Crystal	Case	Theory	Ground-state Bader charge of F [e]	Q_Bader of F (final state, incl. core-hole charge) [e]
fluorinated anatase TiO₂(101) slab with F densities of 5.2 nm⁻² (terminal) and 5.2 nm⁻² (bridging)	surface F atom (bonded to Ti, and to Hf of the adsorbate; level with the adsorbate-free surface's top heavy atom) beside intact adsorbed HfCl4, coverage 0.86 per nm²	r²SCAN on r²SCAN+rVV10 geometries	-0.67	-0.01